When Hf(NH2)F2* → Hf(NH)F2* + H* on Hf/N-terminated HfN(100) is calculated with RPBE//rev-vdW-DF2 (remark: this method puts whole depositions too far uphill), the reaction energy with each species adsorbed separately is -0.33 eV.

When the reaction Si3H8* → SiH3SiHSiH3* + H* on Si-terminated PtSi(011) (axes b < a < c) precovered with 6.3 Cl per nm² (1.58 nm² cell) is calculated with r2SCAN+rVV10//rev-vdW-DF2 (remark: not checked against measurements; the surface itself rearranges), the reaction energy with each species adsorbed separately is 0.10 eV.

When the reaction Si-CH3 + HBr → Si-Br + CH4 of one molecule with one Si-CH3 bond in organosilicate glass (SiCOH) with CH3/Si = 1 (Si22C22O33H66 model) (at a typical Si–C linkage of 1.84 Å, target Si bonded to 3 O and 1 C, leaving C to 3 H and 1 Si, with Si–C–X angles of 109°, 112° and 112°) is calculated with r2SCAN+rVV10 (remark: this method missed its lab check on reaction energies; the glass is a bond-switching model), the ΔE_r (free gas + empty glass → reacted glass + free gaseous byproduct, < 0 if favorable) is -1.02 eV.

We ran optB88-vdW//rev-vdW-DF2 on CH3CCH2N(CH3)CH3* → N(CH3)2* + CH3CCH2* on Al-terminated NiAl(100) (remark: not checked against measurements) and found that its reaction energy with each species adsorbed separately is -0.71 eV.

When CH3CH(CH)NCHCNC(CH3)CH3* → CH3C(CH3)NCCHN* + CH3CHCH* on Co/Si-terminated CoSi2(110) is calculated with RPBE//rev-vdW-DF2 (remark: not checked against measurements), the reaction energy with each species adsorbed separately is -0.58 eV.

We ran RPBE//rev-vdW-DF2 on the reaction Ru(chd)(CO)3* + O* → Ru(CO)3* + cyclo[CH(O)CH2CH2CHCHCH]* on Ru(10-11) (chd: 1,3-cyclohexadiene) (remark: this method puts whole depositions too far uphill; a ligand is bound by another atom than usual) and found that its reaction energy with each species adsorbed separately is 0.52 eV.

We ran RPBE//r2SCAN+rVV10 on the reaction Ga(CH3)2* → GaCH3* + CH3* (decomposition of an adsorbed fragment; the group's CH3 moves to a surface Ga atom that is bonded to its site, and its Ga atom bonds to a surface Ga atom that is bonded to its site) at two bonded surface atoms (Ga-CH3 and P-Ga(CH3)2) on otherwise clean GaP(110) (1.25 nm² cell) (remark: not checked against measurements) and found that its total-energy change on reaction is 0.14 eV.

We ran rev-vdW-DF2//r2SCAN+rVV10 on the reaction SiHCl2* → SiHCl* + Cl* (decomposition of an adsorbed fragment; the group's Cl moves to a surface Si atom that is three or more bonds from its site, and its Si atom bonds to a surface Si atom that is two bonds from its site) at the two atoms of one dimer (Si-SiHCl2 and Si-H) on otherwise adsorbate-free Si0.5Ge0.5(001) 2×1 surface, epitaxially strained to Si (−2.0%) (surface cell area 2.36 nm²) (remark: not checked against measurements; a state with two lone dangling bonds may have a lower, spin-polarized form; one random arrangement of the alloy) and found that its net energy change on reaction, ΔE is -0.29 eV.

When the reaction Ni(dmap)2* → Ni(dmap)* + dmap* on Ni/Si-terminated NiSi(111) (dmap: 1-dimethylamino-2-propoxide) is calculated with r2SCAN+rVV10//rev-vdW-DF2 (remark: this method puts whole depositions too far uphill), the reaction energy with each species adsorbed separately is -1.25 eV.

When the etch step (*Ge)(*GeH)GeCl2 + Cl2(g) → (*GeH)GeCl3 + *GeCl (Cl2 breaking the Ge-Ge back bond; once the site has reacted with 1 HCl) on Ge(110) with one H on each top Ge atom (surface unit cell of 1.36 nm²) is calculated with RPBE//r2SCAN+rVV10 (remark: not checked against measurements), the energy of reaction, separated reactants to product is -3.12 eV.

We ran RPBE//rev-vdW-DF2 on the surface reaction SiH3Cl* → SiH2Cl* + H* over CoSi(100) (Co/Si termination) at an acac coverage of 2.6 per nm² (1.56 nm² cell, acac: acetylacetonate) (remark: not checked against measurements) and found that its reaction energy with each species adsorbed separately is -0.42 eV.

We ran rev-vdW-DF2//r2SCAN+rVV10 on the etch step (*N)2SiF2 + HCl(g) + H2O(g) → (*N)SiClF2 + *NH + H2O(g) (HCl breaking the Si-N back bond, with H2O as the proton's relay; once the site has reacted with 1 HF; the site also has a dative bond to *NH2) on (0001) surface of β-Si3N4 terminated by NH2 (6.0 nm⁻²) and NH (6.0 nm⁻²) (1.50 nm² supercell) (remark: not checked against measurements; other bonds change too) and found that its ΔE_r for the most favorable site identified (isolated reactants → isolated products) is -0.94 eV.